Task: estimate the r²SCAN+rVV10 result for Be3Sb2P4 (#17).
Answer: formation energy -0.20 eV atom⁻¹

Q: What does HSE give for Ba3CuRu2O9 (#63)?
A: The theoretical bandgap energy is 2.64 eV.

Q: What does r²SCAN give for LaYCrO6 (#2)?
A: The mass density is 5.13 g/cm³, the energy relative to competing phases is -24 meV per atom and the E_coh per atom is 6.22 eV atom⁻¹.

Task: estimate the r²SCAN result for LuOsPd (#1).
Answer: mean atomic volume 17.8 Å³/atom

Q: What does r²SCAN give for Ca4AuSb3 (C2/m)?
A: The theoretical bandgap energy is 0.82 eV.

Task: estimate the r²SCAN result for Ca7Ni20H23 (#65).
Answer: formation energy -0.34 eV atom⁻¹

Q: What does r²SCAN give for GaTiPN4 (I-4)?
A: The net magnetic moment μ is 0.00 μB/atom.

Q: What does HSE give for BaCu2Te2 (#139)?
A: The theoretical bandgap energy is 0.77 eV.